hybrid DFT (HSE06) gives Ir2IBr5 (P1) (remark: doubtful: it includes the strain energy of another functional's geometry) a mixing enthalpy with respect to C2/m IrI3 and C2/m IrBr3 of 4.565 meV/atom.